First-principles data

Q: What does optB88-vdW//rev-vdW-DF2 give for CH<sub>3</sub>CH(CH<sub>3</sub>)OH* dissociation to CH<sub>3</sub>CH(CH<sub>3</sub>)O* and H* on Ru(0001) with 1.9 preadsorbed methylcyclopentadienyl groups per nm² (surface cell area 1.59 nm²) (remark: the same calculation in rev-vdW-DF2 missed its lab check on clean surfaces' barriers; any barrier to entering the layer is left out)?
A: The apparent activation barrier, referenced to the gas-phase reactant is -0.28 eV.

Task: estimate the r²SCAN+rVV10//rev-vdW-DF2 result for NH<sub>3</sub>(a) → NH<sub>2</sub>(a) + H(a) on the Mo(321) surface with a preadsorbed fluorine density of 10.8 atoms/nm² (surface cell area 1.11 nm²) (remark: the same calculation in rev-vdW-DF2 missed its lab check on clean surfaces' barriers; any barrier to entering the layer is left out).
Answer: apparent activation barrier, referenced to the gas-phase reactant 0.14 eV

Task: estimate the RPBE//rev-vdW-DF2 result for the dissociation of Ir(CH<sub>2</sub>CHCH<sub>2</sub>)(CO)<sub>3</sub>* into Ir(CO)<sub>3</sub>* and CH<sub>2</sub>CHCH<sub>2</sub>* on the Ir(111) surface precovered with CH<sub>2</sub>CHCH<sub>2</sub> at 3.1 nm⁻² (surface cell area 1.61 nm²) (remark: the barrier may be far too high, as the path may not begin at the reactant's lowest pose).
Answer: apparent activation barrier, referenced to the gas-phase reactant 1.02 eV

Q: What does rev-vdW-DF2 give for the dissociation of adsorbed CH<sub>3</sub>CH<sub>2</sub>I into adsorbed CH<sub>2</sub>CH<sub>2</sub>I and H on Rh(111) with 1.9 preadsorbed Cp ligands per nm² (surface cell area 1.57 nm²) (remark: this method missed its lab check on clean surfaces' barriers; any barrier to entering the layer is left out; only an estimate, as no saddle converged; further bonds break past the saddle)?
A: The apparent activation barrier, referenced to the gas-phase reactant is -0.36 eV.